{"formula": "rhombohedral ordered InP₀.₈As₀.₂", "sg": "R3m", "xc": "GFN1-xTB (tight binding)", "bulk modulus B0 [GPa]": 65}